Calculated properties

r2SCAN predicts that TiNiSi3 (space group Cmmm, no. 65) has a density of electronic states g(E) within roughly 0.2 eV on either side of the Fermi level of 0.261 states/eV per atom.